AlPt5 (space group Cmmm, orthorhombic); r²SCAN+rVV10 (remark: doubtful: it includes the strain energy of another functional's geometry); formation energy: -0.48 eV atom⁻¹
zinc germanium nitride (ZnGeN2) (space group R-3m, rhombohedral); DFT-LDA (remark: doubtful: it includes the strain energy of another functional's geometry); formation energy: -0.10 eV atom⁻¹
CuGaSeS (space group Cc); HSE06 hybrid DFT; formation energy: -0.68 eV atom⁻¹
Zn4Si (space group Im-3m, cubic); PET-MAD-S 1.6 (machine-learned potential); formation energy: 0.39 eV atom⁻¹
AgCaAs (space group I4/mmm, tetragonal); PET-OMAD-S (machine-learned potential); formation energy: -0.66 eV atom⁻¹
CuPt-ordered AlGaAs2; r2SCAN meta-GGA; formation energy: -0.54 eV atom⁻¹
ZnZr2N (space group R3m); rSCAN (remark: doubtful: it includes the strain energy of another functional's geometry); formation energy: -1.07 eV atom⁻¹
MoTiGe2 (space group Imm2, orthorhombic); r2SCAN meta-GGA; formation energy: -0.14 eV atom⁻¹
BaAlZn2 (space group Fm-3m); HSE06 hybrid DFT (remark: doubtful: it includes the strain energy of another functional's geometry); formation energy: -0.05 eV atom⁻¹
InAl4P3N2 (space group R3m); PET-OMAD-S (machine-learned potential); formation energy: -0.42 eV atom⁻¹
Nb2HfCaB8 (space group Immm, orthorhombic); HSE06 hybrid DFT; formation energy: -0.76 eV atom⁻¹
Zn2Hg2MgTe5 (space group I-4m2, tetragonal); DFT (PBEsol); formation energy: -0.37 eV atom⁻¹